DFT results

We ran DFT-LDA on smithsonite (ZnCO3) (space group R-3c) (+1.5% biaxial strain in the (0001) plane) and found that its me* is 0.66 mₑ. When Hg4SSe2Te (space group P3m1) (on the lattice of Cd4SSe2Te) is calculated with DFT (PBE), the elastic modulus C44 is 10.37 GPa, the Poisson's ratio from the Hill-averaged bulk and shear moduli is 0.382, the speed of sound (longitudinal, polycrystalline) is 2.885 km s⁻¹, the S-wave velocity of the polycrystalline material is 1.261 km s⁻¹ and the elastic Debye temperature θD is 135.8 K. When B2 NbRu is calculated with SCAN, the density of states within about 0.2 eV of the Fermi energy is 1.520 states/eV per atom and the Fermi velocity averaged over the Fermi surface is 3.474 10⁵ m/s. We ran rev-vdW-DF2 on SnGe4STe4 (space group R3m) (+1.5% uniaxial strain along [11-20]) and found that its me* is 0.25 mₑ. When Ga3N2P (space group P3m1) is calculated with TPSS, the calculated band gap is 0.0 eV. When In₃P₂As (space group I4̄m2) is calculated with DFT (r2SCAN), the E_form is -0.4 eV atom⁻¹. When HfTaSi₂ (space group R3̄m) (+2% [112̄0] uniaxial strain) is calculated with DFT (PBE), the density of states within about 0.2 eV of the Fermi energy is 0.546 states/eV per atom, the Fermi velocity averaged over the Fermi surface is 4.654 10⁵ m/s, the E_strain is 2.222 meV/atom and the stress along the uniaxial loading direction (positive for tension) is 2.037 GPa. When TaW₃C₂N₂ (space group Pmm2) ((001)-plane biaxial strain: +1%) is calculated with MACE-MPA-0 (machine-learned potential), the volume is 11 Å³ per atom. We ran GFN1-xTB (tight binding) on ordered Ga₀.₅Al₀.₅P (space group P3m1) and found that its Voigt–Reuss–Hill shear modulus is 36.51 GPa, its Hill Young's modulus EH is 92.99 GPa, its elastic modulus C11 is 121.9 GPa, its elastic modulus C12 is 48.12 GPa, its elastic modulus C13 is 32.53 GPa and its elastic modulus C33 is 145.8 GPa. When Mg10GeBi (space group C2) is calculated with DFT (r2SCAN), the density of states within about 0.4 eV of the Fermi energy is 0.417 states/eV per atom. When cubic CsPbCl₃ is calculated with vdW-DF-C09 (remark: doubtful: it includes the strain energy of another functional's geometry), the E_form is -1.8 eV atom⁻¹. When CuIn₂Te₄ (space group I4̄) ((100)-plane biaxial strain: +1%) is calculated with MACE-MPA-0 (machine-learned potential), the volume is 34 Å³ per atom. When WMoTe4 (space group P-6m2) is calculated with DFT (PBE), the me* is 0.47 mₑ. When Ba₂TiSnO₆ (space group P4/mmm) (pressurized to 8 GPa) is calculated with DFT (PBEsol) (remark: doubtful), the me* is 0.40 mₑ. When ordered VS₀.₅Se₁.₅ (space group P3m1) is calculated with DFT (r2SCAN), the density of states within about 0.2 eV of the Fermi energy is 0.205 states/eV per atom, the degree of spin polarisation around EF is -42.83 % and the highest spin magnetic moment among all atomic sites is 0.975 μ_B. When In₂O₃ (space group Pbca) ([100]–[001] shear strain: +1.5%) is calculated with DFT (PBEsol), the me* is 0.15 mₑ. In the lab, unstrained In2O3 (cubic, Ia-3) shows an electron mass of 0.3 m_e. We ran DFT (PBEsol) on Cd₃HgS₃Se (space group Pm) and found that its E_form is -0.5 eV atom⁻¹. We ran DFT-LDA on W2F5 (space group C2/c) and found that its E_form is -1.6 eV atom⁻¹. We ran DFT (PBE) on Al3PAsSb (space group P3m1) (at 8 GPa) and found that its unit cell dimension a is 3.973 Å, its c lattice constant is 9.790 Å, its ρ_calc is 3.830 g/cm^3, its mean distance to the closest neighbouring atom is 2.392 Å, its d_min(P–first shell) is 2.324 Å and its maximum first-shell P–neighbour separation r_max is 2.384 Å. We ran DFT (PBEsol) on Tl₃BiSbCl₉ (space group P3m1) (remark: doubtful: it includes the strain energy of another functional's geometry) and found that its E_form is -1.0 eV atom⁻¹. We ran SevenNet-l3i5 (machine-learned potential) on Ti₂InN MAX phase (pressurized to 3 GPa) and found that its volume is 14 Å³ per atom. When Ba3SrCr4O12 (space group Pmmm) is calculated with PBE+U, the unit cell dimension a is 3.955 Å, the b is 5.587 Å and the c lattice constant is 11.18 Å. When Hf₃CrC₂N₂ (space group P4mm) ((001)-plane biaxial strain: +0.5%) is calculated with DFT (PBE), the volume is 12 Å³ per atom. When Co₂InSb (space group P2₁) (+1.5% [001] uniaxial strain) is calculated with DFT-LDA (remark: doubtful: the average over energy may be far from the value at the Fermi level itself, and can even change the other way), the density of states within about 0.2 eV of the Fermi energy is 0.629 states/eV per atom.